Computed values

Formula & Case & Functional & Magnetic moment within the atomic spheres of the uppermost Mn atoms [μB] & Magnetic moment within the atomic spheres of the uppermost Ni atoms [μB] \\
\hline
cubic Heusler GaMnNi$_2$ (111) surface & half a layer of Mn termination above Ni & DFT-r2SCAN & 4.01 & 0.43 \\